Computed values

Calculations on orthorhombic TiAg3 [Imm2, no. 44] with PBE (remark: doubtful: the cell and its end members may not have kept one structure) yield an alloy formation energy referenced to the P63/mmc phases of titanium and silver of 144.4 meV/atom.